Q: What does HSE06 hybrid DFT give for the (10-10) surface of GaAl2C (P63/mmc) (5.3 Å film) (remark: doubtful)?
A: The E_vac − E_F is 4.0 eV.

Task: estimate the MS-PBEl result for a 2D sheet of orthorhombic ZrSnSe₄ (Cmc2₁) (layer count 2).
Answer: ionisation energy 4.9 eV

Q: What does optB86b-vdW give for a (112̄0) slab of trigonal CsNaPH (P3m1) (10.2 Å thick)?
A: The computed E_gap is 0.8 eV.

Q: What does rMS-RPBEl give for a neutral vacant hafnium site (Va_Hf) (site 1 of 2) in rhombohedral Hf₃Zr₂C₄N (R3̄m) (supercell of 30 atoms) (remark: doubtful: the cell's symmetry or starting geometry may have kept it from a lower structure)?
A: The density of states within about 0.4 eV of the Fermi energy is 0.256 states/eV per atom.

Q: What does r2SCAN+D4 give for a substitutional barium impurity at the potassium site (Ba_K) in monoclinic KGaH (C2/m) (1 out of 24) (remark: doubtful)?
A: The net spin magnetic moment per cell is 0.001 Bohr magnetons and the highest spin magnetic moment among all atomic sites is 0.000 Bohr magnetons.

Q: What does GGA-PBEsol give for a neutral vacant niobium site (Va_Nb) in trigonal Ba₃ScNb₂O₉ (P3̄m1) (30-atom supercell, elemental reference states)?
A: The formation enthalpy is 12.1 eV.

Q: What does r2SCAN meta-GGA give for orthorhombic Ti₂V₂Mn (Fmmm)?
A: The cell length a is 4.308 Å, the lattice parameter b is 4.312 Å, the c is 15.10 Å, the mass density is 5.981 g/cc, the mean nearest-neighbour distance is 2.521 Å and the average nearest-neighbor distance around Mn (CN = 8) is 2.577 Å.

Task: estimate the vdW-DF2 result for the (110) surface of Rh2CoAl3 (P4/mmm) (8.3 Å film).
Answer: computed E_gap 0.0 eV